- CsI₃V (space group P6₃/mmc, no. 194), Va_V⁰, 30-site supercell: SOGGA11-X (remark: not the ground state) net μ_spin per cell 13 Bohr magnetons, max. atomic spin moment ms 2.696 Bohr magnetons
- chalcopyrite CdSiAs2 (space group I-42d): LDA V/N 23.0 A^3/atom
- B₁₂CaSn (space group Fm3̄m, no. 225), Al_B, 1-in-48 replacement: HSE06 (remark: doubtful: the cell isn't fully relaxed) ΔE_sub 3.32 eV
- Al₅Co₄Ti (space group P4/mmm, no. 123), Pd_Co (site 2 of 2), 1-in-16 replacement: PBEsol DOS within ~0.4 eV of EF 0.576 states/eV per atom
- NbO₄V(1 0 0) (space group Cmm2, no. 35), 13.1 Å thick film: PET-OMat-S (machine-learned potential) γ_surf 1.12 J/m2
- Mo₃Nb₂S₇Se₃ (space group Cm, no. 8), Nb_Mo⁰ (next to 3 S and 3 Se), vs. pure elements, 45 atoms/cell: HSE06+D3(BJ) (remark: doubtful: it includes the strain energy of another functional's geometry) E_form -0.71 eV
- KScSeTe (space group R3m, no. 160), v_Se⁰, vs. pure elements, 28 atoms/cell: LDA (remark: doubtful: it includes the strain energy of another functional's geometry) E_form 4.55 eV
- HKPd (space group Cmcm, no. 63), v_Pd⁰, 36-site supercell: HLE16 computed widest gap in the density of states around EF 2.344 eV, computed energy gap between occupied and unoccupied states 2.344 eV